DFT results

Crystal  Theory  Zero-point energy change on adsorption (ΔZPE) [eV]  q_Bader(ads) [e]  Adsorbate-induced work function change, one adsorbate per 1.16 nm² [eV]  top harmonic vibrational frequency of the adsorbed species [1/cm]
CH3CH2CHCH2(ads) on Rh(100)  rev-vdW-DF2  -0.05  -0.09  -0.61  3015